Computed values

Task: estimate the r2SCAN meta-GGA result for Cu4S3O (I-42m) (P = 5 GPa).
Answer: lowest optical-branch frequency at the BZ center (negative for an imaginary mode) 92.04 cm⁻¹

Q: What does GGA-PBEsol give for La5YSc2O12 (P1) (remark: doubtful)?
A: The directional harmonic mean hole mass ⟨1/mh*⟩⁻¹ is 2.119 m₀.